First-principles data

r2SCAN+rVV10 gives amorphous Al68Mg23B9 oxynitride with 9% N (remark: a learned potential made the glass) a harmonic phonon specific heat at 100 K of 0.244 J/(g K), a harmonic phonon specific heat at 150 K of 0.424 J/(g K), a harmonic phonon specific heat at 200 K of 0.582 J/(g K), a harmonic phonon specific heat at 250 K of 0.711 J/(g K), a harmonic phonon specific heat at 300 K of 0.814 J/(g K) and a harmonic phonon specific heat at 400 K of 0.957 J/(g K).
r2SCAN+rVV10 gives amorphous La59Ta31Zr5Te5 oxide (remark: a learned potential made the glass) a harmonic phonon specific heat at 100 K of 0.155 J/(g K), a harmonic phonon specific heat at 150 K of 0.218 J/(g K), a harmonic phonon specific heat at 200 K of 0.263 J/(g K), a harmonic phonon specific heat at 250 K of 0.296 J/(g K), a harmonic phonon specific heat at 300 K of 0.319 J/(g K) and a harmonic phonon specific heat at 400 K of 0.348 J/(g K).
r2SCAN+rVV10 predicts that a-(Ta2O5)0.869(TiO2)0.131 (remark: a learned potential made the glass) has a harmonic phonon specific heat at 500 K of 0.359 J/(g K) and a harmonic phonon specific heat at 600 K of 0.373 J/(g K).
r2SCAN+rVV10 gives amorphous Zr58Ti30Si12 oxide (remark: a learned potential made the glass) a harmonic phonon specific heat at 500 K of 0.637 J/(g K) and a harmonic phonon specific heat at 600 K of 0.662 J/(g K).
r2SCAN+rVV10 gives amorphous silicon aluminum oxynitride (Al/(Si+Al) = 0.39, N/(N+O) = 0.42) (remark: a learned potential made the glass) a harmonic phonon specific heat at 100 K of 0.209 J/(g K), a harmonic phonon specific heat at 150 K of 0.369 J/(g K), a harmonic phonon specific heat at 200 K of 0.511 J/(g K), a harmonic phonon specific heat at 250 K of 0.633 J/(g K), a harmonic phonon specific heat at 300 K of 0.734 J/(g K) and a harmonic phonon specific heat at 400 K of 0.883 J/(g K).
r2SCAN+rVV10 predicts that a-(Ta2O5)0.94(Ga2O3)0.06 (remark: a learned potential made the glass) has a harmonic phonon specific heat at 100 K of 0.131 J/(g K), a harmonic phonon specific heat at 150 K of 0.191 J/(g K), a harmonic phonon specific heat at 200 K of 0.237 J/(g K), a harmonic phonon specific heat at 250 K of 0.271 J/(g K), a harmonic phonon specific heat at 300 K of 0.297 J/(g K) and a harmonic phonon specific heat at 400 K of 0.333 J/(g K).
r2SCAN+rVV10 predicts that a-(HfO2)0.582(SiO2)0.36(Al2O3)0.058 (remark: a learned potential made the glass) has a harmonic phonon specific heat at 500 K of 0.440 J/(g K) and a harmonic phonon specific heat at 600 K of 0.460 J/(g K).
r2SCAN+rVV10 predicts that amorphous B45N45H10 at 2.559 g/cm³ (remark: a learned potential made the glass) has a harmonic phonon specific heat at 100 K of 0.148 J/(g K), a harmonic phonon specific heat at 150 K of 0.316 J/(g K), a harmonic phonon specific heat at 200 K of 0.503 J/(g K), a harmonic phonon specific heat at 250 K of 0.690 J/(g K), a harmonic phonon specific heat at 300 K of 0.866 J/(g K) and a harmonic phonon specific heat at 400 K of 1.17 J/(g K).
r2SCAN+rVV10 predicts that amorphous Ge38Ga29Se33 (remark: a learned potential made the glass) has a harmonic phonon specific heat at 100 K of 0.221 J/(g K), a harmonic phonon specific heat at 150 K of 0.272 J/(g K), a harmonic phonon specific heat at 200 K of 0.297 J/(g K), a harmonic phonon specific heat at 250 K of 0.311 J/(g K), a harmonic phonon specific heat at 300 K of 0.318 J/(g K) and a harmonic phonon specific heat at 400 K of 0.327 J/(g K).
DFT (r2SCAN) gives amorphous Cu59Pd13Zr7B21 alloy (remark: a learned potential made the glass) a harmonic phonon specific heat at 100 K of 0.228 J/(g K), a harmonic phonon specific heat at 150 K of 0.294 J/(g K), a harmonic phonon specific heat at 200 K of 0.332 J/(g K), a harmonic phonon specific heat at 250 K of 0.355 J/(g K), a harmonic phonon specific heat at 300 K of 0.370 J/(g K) and a harmonic phonon specific heat at 400 K of 0.387 J/(g K).
r2SCAN+rVV10 predicts that a-C95H5 (at.%, 3.186 g/cc) (remark: a learned potential made the glass; the glass is under strong stress) has a harmonic phonon specific heat at 100 K of 0.0446 J/(g K), a harmonic phonon specific heat at 150 K of 0.140 J/(g K), a harmonic phonon specific heat at 200 K of 0.280 J/(g K), a harmonic phonon specific heat at 250 K of 0.447 J/(g K), a harmonic phonon specific heat at 300 K of 0.622 J/(g K) and a harmonic phonon specific heat at 400 K of 0.950 J/(g K).
r2SCAN+rVV10 gives amorphous Nb37La36Hf27 oxide (remark: a learned potential made the glass) a harmonic phonon specific heat at 100 K of 0.159 J/(g K), a harmonic phonon specific heat at 150 K of 0.231 J/(g K), a harmonic phonon specific heat at 200 K of 0.285 J/(g K), a harmonic phonon specific heat at 250 K of 0.324 J/(g K), a harmonic phonon specific heat at 300 K of 0.353 J/(g K) and a harmonic phonon specific heat at 400 K of 0.389 J/(g K).